DFT results

Crystal	System	Functional	Remark	Net s spin on the atom (in its PAW sphere) [electrons]	Net p spin on the atom (in its PAW sphere) [electrons]
amorphous InGaZnO4 with a low mass density of 4.75 g cm⁻³	O atom (neighbours Ga at 1.85 Å (which has 4 O), Zn at 1.90 Å (4 O), Zn at 1.94 Å (4 O); 2.35 Å from the defect) at interstitial H (charge 0; as H on metal; nearest metals Zn at 1.8 Å, Zn at 1.8 Å, In at 2.7 Å, Ga at 2.9 Å and In at 3.1 Å)	r2SCAN	a learned potential made the glass; the structure isn't a minimum in HSE06; this form is never the stable one in HSE06	0.006	0.103